compound	system	theory	remark	result
hydrogen-free a-SiOC containing 9 at.% carbon (Si$_{42}$C$_{10}$O$_{64}$ cell)	one triplet O2 molecule, most stable location in one simulation box, center-to-nearest-atom distance in undisturbed glass: 3.08 Å, shortest O···O contact: 3.04 Å	r2SCAN+rVV10	not checked against measurements; the glass is a bond-switching model; the search can miss sites where the gas takes an electron or reacts	solution energy E$_{sol}$ (gas-phase reference, negative = bound) -0.32 eV; zero-point energy correction to the solution energy 0.02 eV
amorphous ternary oxide containing gallium and zinc in a mole ratio of 1 to 1	O atom (bonded to 2 Ga and 1 Zn; 2.98 Å from the defect) at an O vacancy holding one H (charge +1; as H on metal; the missing O was bonded to 3 Ga; nearest metals Ga at 1.7 Å, Ga at 2.0 Å, Ga at 2.7 Å, Zn at 3.2 Å and Zn at 3.2 Å)	HSE06 on r2SCAN geometries	such values missed their lab check; a learned potential made the glass	¹⁷O C_Q 4.98 MHz